Calculated properties

Within r2SCAN+rVV10, triclinic OsNb3Mo2Te8 (space group P1, No. 1) is found to have a volume of 26.4 Å³/atom. hexagonal KZr2Au3Ga3 (space group P-6m2, No. 187) was studied in r2SCAN, where its ρ_calc equals 8.74 g/cm3, its decomposition energy (negative if stable) equals 14 meV atom⁻¹, its atomisation energy per atom equals 3.99 eV atom⁻¹ and its electronic DOS g(EF) equals 0.54 per eV per atom. Within r2SCAN, hexagonal TiBeB (space group P63/mmc, No. 194) is found to have a ρ_calc of 3.87 g/cm3, a decomposition energy (negative if stable) of 87 meV atom⁻¹, an atomisation energy per atom of 5.48 eV atom⁻¹ and an electronic DOS g(EF) of 0.29 per eV per atom. Within HSE06, monoclinic RbSiF5 (space group C2, No. 5) is found to have a computed energy band gap of 7.85 eV. The (0001) surface of PbO2 (space group P-3m1) was studied in r2SCAN+rVV10, where its depth of the valence band maximum below the vacuum level in semilocal DFT equals 8.16 eV and its EA (semi-local DFT) equals 7.65 eV. tetragonal FeIr2Zn2 (space group I4/mmm, No. 139) was studied in r2SCAN, where its elastic shear modulus equals 92 GPa and its Young's modulus (Y) equals 239 GPa. Within r2SCAN, tetragonal RbGdHfO4 (space group P-421m, No. 113) is found to have a ΔEf of -3.32 eV atom⁻¹. monoclinic MgZnPN3 (space group Cc, No. 9) was studied in r2SCAN+U, scaled to measurement, where its Mn²⁺ emission energy (r2SCAN+U) equals 1.94 eV. Within r2SCAN, triclinic MgVO3 (space group P-1, No. 2) is found to have a ΔEf of -2.79 eV atom⁻¹. monoclinic AgS3 (space group C2, No. 5) was studied in HSE06, where its computed minimum direct band gap equals 1.82 eV and its computed band gap with SOC equals 1.75 eV. Within r2SCAN, a (110)-oriented orthorhombic Zr5Ir3Au7 surface (space group Cmcm, No. 63) is found to have a work function φ of 3.77 eV. Experiment gives Ca2SiO4 (P21/c) a density of 3.28 g/cm³ (β, 293 K). Within r2SCAN, larnite (Ca2SiO4) is found to have a ρ_calc of 3.34 g/cm3, a decomposition energy (negative if stable) of 15 meV atom⁻¹ and an atomisation energy per atom of 6.19 eV atom⁻¹. Within r2SCAN, orthorhombic Hf3Ni4Si4 (space group Immm, No. 71) is found to have an average energy of a set of vacancies of 2.05 eV. Within r2SCAN+rVV10, monoclinic InGa2Te3 (space group C2/m, No. 12) is found to have a volume of 32.8 Å³/atom. a (100)-oriented monoclinic NiRuSi2 surface (space group P21, No. 4) (no spin) was studied in r2SCAN, where its work function φ equals 4.62 eV. Within HSE06, triclinic Lu3V7WSiO24 (space group P1, No. 1) is found to have a ΔEf of -2.75 eV atom⁻¹. cubic Ca3MgSe4 (space group Pm-3m, No. 221) was studied in HSE06, where its computed minimum direct band gap equals 2.04 eV and its computed band gap with SOC equals 1.89 eV. The (100) surface of AgCo2O4 (space group Fd-3m) was studied in RPBE, where its RPBE ΔE_ads(*O) equals 2.34 eV, its RPBE ΔE_ads(*Cl) equals -0.27 eV and its ΔE_O* − ΔE_Cl* (RPBE) equals 2.61 eV. Within r2SCAN, orthorhombic ordered Ge0.5Si0.5O2 (space group Cmmm, No. 65) is found to have a hole self-trapping energy of 0.10 eV and a self-trapped hole (STH) level above Ev of 0.96 eV. Experimentally, IrAl (Pm-3m) has a density of 13.709 g/cm³ (X-ray). cubic IrAl (space group P213, No. 198) was studied in r2SCAN, where its ρ_calc equals 13.02 g/cm3, its decomposition energy (negative if stable) equals 173 meV atom⁻¹ and its atomisation energy per atom equals 6.22 eV atom⁻¹. tetragonal Sc4Bi2O (space group I4/mmm, No. 139) was studied in r2SCAN, where its ρ_calc equals 6.90 g/cm3, its decomposition energy (negative if stable) equals 104 meV atom⁻¹, its atomisation energy per atom equals 4.72 eV atom⁻¹ and its electronic DOS g(EF) equals 0.52 per eV per atom. D022 VNi3 (space group I4/mmm, No. 139) was studied in r2SCAN, where its bulk modulus B equals 241 GPa. In experiments on CuAl2 (I4/mcm), the formation enthalpy is -9.75 kcal/mol (298 K). Within r2SCAN, CuAl2 (space group Fddd) is found to have a ΔEf of -0.15 eV atom⁻¹. Ga7TcSi8O28 (space group P2) was studied in r2SCAN, where its ρ_calc equals 4.53 g/cm3, its decomposition energy (negative if stable) equals 89 meV atom⁻¹ and its atomisation energy per atom equals 5.72 eV atom⁻¹.